Calculated properties

According to HSE06, Pd substituting for Si in Co3Si in P63/mmc (1 in 6) (remark: doubtful: the cells may be in different spin or electronic states, so their differences needn't come from the stated change) has a density of states within about 0.4 eV of the Fermi level of 0.281 states/eV per atom and a net spin moment of the cell of 33.22 μB.
According to OFR2, a neutral Se vacancy (site 3 of 6) in TaW3S2Se6 in Pm (24-atom cell) (remark: doubtful: the average over energy may be far from the value at the Fermi level itself, and can even change the other way) has a density of states within about 0.4 eV of the Fermi level of 0.169 states/eV per atom.
According to PBEsol, Si2CGe in Pmm2 has a density of states within about 0.4 eV of the Fermi level of 0.170 states/eV per atom.
At the GAM level, Ru2Al3 in I4/mmm shows a density of states within about 0.4 eV of the Fermi level of 0.392 states/eV per atom.
According to r2SCAN, Y3Zn2Ga in C2/m has a density of states within about 0.4 eV of the Fermi level of 0.666 states/eV per atom, a shear modulus (Hill average) of 39.85 GPa, a Young's modulus (Hill average) of 99.90 GPa, a Poisson's ratio (Hill average) of 0.253, a longitudinal speed of sound in a polycrystal of 4.603 km/s and a transverse speed of sound in a polycrystal of 2.645 km/s.
At the r2SCAN+D3(BJ) level, gold at the magnesium position (AuMg) in CaMgAg4 in F-43m (sublattice concentration 1/4) shows a density of states within about 0.4 eV of the Fermi level of 0.435 states/eV per atom.
According to PBEsol, sulfur at the nitrogen position (SN) (next to 2 Hf and 4 Y) in Y4HfN5 in I4/m (sublattice concentration 1/15) has a density of states within about 0.4 eV of the Fermi level of 0.165 states/eV per atom.
At the vdW-DF-cx level, monoclinic V6C5 in C2/m shows a density of states within about 0.4 eV of the Fermi level of 0.482 states/eV per atom.
At the HSE06 level, aluminum at the tin position (AlSn) (5-fold site) in Sr2Rh4Sn3Sb in C222 (sublattice concentration 1/9) shows a density of states within about 0.4 eV of the Fermi level of 0.389 states/eV per atom.
According to r2SCAN, CaYSeS in R3m has a density of states within about 0.4 eV of the Fermi level of 0.346 states/eV per atom.
At the optB88-vdW level, MgFe4Sn6 in I-42m shows a density of states within about 0.4 eV of the Fermi level of 0.780 states/eV per atom, a spin polarisation near the Fermi level of -31.43 % and a largest spin moment on one atom of 1.812 μB.
At the r2SCAN+rVV10+SOC level, LaV6Sn6 in P6/mmm shows a density of states within about 0.4 eV of the Fermi level of 0.595 states/eV per atom.
According to r2SCAN, Ge substituting for Ga (14-fold site) in Ti4NbGa3 in I4/mmm (1 in 12) has a density of states within about 0.4 eV of the Fermi level of 0.593 states/eV per atom.
According to r2SCAN+D3(BJ), TiPt3Te8 in P-3m1 has a density of states within about 0.4 eV of the Fermi level of 0.472 states/eV per atom.
According to HSE12s, Mg4In4Sn in I4/mmm has a density of states within about 0.4 eV of the Fermi level of 0.359 states/eV per atom.
According to r2SCAN, a neutral vacant manganese site (VMn) (next to 10 Mn and 2 Si) in Mn8Si in I4/mmm (calculated in a cell of 27 atoms) (remark: doubtful: the cells may be in different spin or electronic states, so their differences needn't come from the stated change) has a density of states within about 0.4 eV of the Fermi level of 0.805 states/eV per atom, a net spin moment of the cell of 16.49 μB and a largest spin moment on one atom of 2.849 μB.
Measurements on CuCr2Te4 (spinel, Fd-3m) find an ordered moment of 1.982 μB (for Cr, 298 K, B site). At the r2SCAN level, CuCr2Te4 in I41/amd shows a density of states within about 0.4 eV of the Fermi level of 0.282 states/eV per atom, a spin polarisation near the Fermi level of 27.64 % and a largest spin moment on one atom of 3.216 μB.
At the HSE12s level, a neutral Ag vacancy in Hf2Pd3Ag in P4mm (24-atom cell) shows a density of states within about 0.4 eV of the Fermi level of 0.379 states/eV per atom.
According to MS-PBEl, a neutral aluminum-on-nickel antisite defect (AlNi) (site 1 of 3) in CoNi3Cu2Al6 in Amm2 (calculated in a cell of 24 atoms) has a density of states within about 0.4 eV of the Fermi level of 0.268 states/eV per atom, a spin polarisation near the Fermi level of -8.25 %, a net spin moment of the cell of 1.434 μB and a largest spin moment on one atom of 0.841 μB.
According to HSE12s, NbVMo2B4 in Amm2 has a density of states within about 0.4 eV of the Fermi level of 0.333 states/eV per atom.
At the r2SCAN+SOC level, indium at the silicon position (InSi) in Ta2Si in I4/mcm (x_In = 12.5%) shows a density of states within about 0.4 eV of the Fermi level of 0.506 states/eV per atom.
At the PBEsol level, Mo substituting for Al in B2 RuAl in Pm-3m (1 in 16) shows a density of states within about 0.4 eV of the Fermi level of 0.706 states/eV per atom.
At the PBEsol level, zinc at the silicon position (ZnSi) (8-fold site) in CaNi4Si6 in I-42m (sublattice concentration 1/18) shows a density of states within about 0.4 eV of the Fermi level of 0.364 states/eV per atom.
At the PBEsol level, TaW2B6 in R-3m shows a density of states within about 0.4 eV of the Fermi level of 0.327 states/eV per atom, a shear modulus (Hill average) of 151.1 GPa, a Young's modulus (Hill average) of 392.3 GPa, a highest zone-centre vibration of the computed cell of 897.7 cm⁻¹, an energy of mixing from TaB2 and WB2 in the P6/mmm structure of -12.77 meV/atom and a Poisson's ratio (Hill average) of 0.298.
According to r2SCAN, Ca5Ge3H in Fmmm has a density of states within about 0.4 eV of the Fermi level of 0.471 states/eV per atom.
According to r2SCAN+SOC, a neutral vacant copper site (VCu) (next to 4 Cu, 4 Mo and 4 Pt) in Mo3Pt2Cu3 in P-4m2 (calculated in a cell of 32 atoms) has a density of states within about 0.4 eV of the Fermi level of 0.633 states/eV per atom.
At the HSE06 level, a neutral vacant tellurium site (VTe) (next to 2 Cd, 2 Pb and 2 Sn) in Pb3CdSn2Te6 in Pm (calculated in a cell of 24 atoms) shows a density of states within about 0.4 eV of the Fermi level of 0.161 states/eV per atom.
At the PBEsol level, the neutral silver self-interstitial (Ag_i) in Mg4Pt2Ag in R-3m (calculated in a cell of 28 atoms) shows a density of states within about 0.4 eV of the Fermi level of 0.336 states/eV per atom.
At the r2SCAN level, a neutral vacant tantalum site (VTa) (14-fold site) in Ta8W in I4/mmm (calculated in a cell of 27 atoms) shows a density of states within about 0.4 eV of the Fermi level of 1.166 states/eV per atom.
According to r2SCAN+D3(BJ), the neutral vanadium self-interstitial in W3VS5Se3 in P3m1 (calculated in a cell of 36 atoms) (remark: doubtful) has a density of states within about 0.4 eV of the Fermi level of 0.242 states/eV per atom, a spin polarisation near the Fermi level of 14.93 %, a net spin moment of the cell of 1.536 μB and a largest spin moment on one atom of 1.980 μB.
According to r2SCAN+SOC, Hg substituting for Au (next to 2 Au, 3 In and 4 Sb) in Au4In3Sb in Pmm2 (6.25% Hg) has a density of states within about 0.4 eV of the Fermi level of 0.321 states/eV per atom.
At the r2SCAN level, vanadium at the chromium position in CrMnRh6 in P4/mmm (sublattice concentration 1/4) shows a density of states within about 0.4 eV of the Fermi level of 0.994 states/eV per atom, a spin polarisation near the Fermi level of 26.12 %, a net spin moment of the cell of 16.91 μB and a largest spin moment on one atom of 3.621 μB.